Simulation summary

crystal, symmetry, theory, result, measured
hexagonal close-packed nickel, -, SevenNet-0 (machine-learned potential), Voigt–Reuss–Hill shear modulus 85.51 GPa; Young's modulus (Voigt–Reuss–Hill average) 226.6 GPa; energy relative to fcc 2.84 meV atom⁻¹; polycrystalline Poisson's ratio ν (Hill average) 0.325; polycrystalline longitudinal elastic wave velocity vl 6.044 km/s; vt (polycrystal) 3.078 km/s, "Ni (Fm-3m): shear modulus = 76 GPa (typical value), Young's modulus = 210 GPa (298 K), longitudinal speed of sound = 6030 m/s; Ni (fcc, Fm-3m): transverse speed of sound = 3080 m/s; Ni (phase not stated): Poisson's ratio = 0.31 (298 K, typical handbook value, wrought metal)"
γ-indium(III) sulfide, P-3m1, PBE+D3(BJ), Voigt–Reuss–Hill shear modulus 20.20 GPa; Young's modulus (Voigt–Reuss–Hill average) 51.80 GPa; elastic tensor component C11 112.2 GPa; elastic tensor component C12 39.12 GPa; elastic tensor component C13 16.53 GPa, -